{"compound": "Ag2 K2 Si1 Te4", "space_group": "P2/c, no. 13", "method": "r²SCAN+rVV10", "calculated band gap [eV]": 1.5}
{"compound": "O5 Pb1 Sr4", "space_group": "P21/m, no. 11", "method": "an optimally tuned hybrid with spin-orbit coupling", "calculated band gap [eV]": 4.2}